First-principles data

## Yb2Au3Sn2 (C2/m), neutral tin vacancy (13-fold site), 42-atom simulation cell, with respect to the elemental phases
SOGGA results
remark: doubtful: it includes the strain energy of another functional's geometry
formation energy: 2.06 eV

## NaO (P63/mmc)
MACE-MPA-0 (machine-learned potential) results
formation energy: -1.19 eV/atom
measured: Na2O2 (P-62m): formation enthalpy -510.9 kJ/mol, or -1.324 eV/atom (298 K)